| crystal | space group | theory | atomic volume [Å³ per atom] |
|---|---|---|---|
| Be₃PbS₃Se | P3m1 | B3LYP | 19 |
| Y₃SbBi₂ | P3̄m1 | OFR2 | 30 |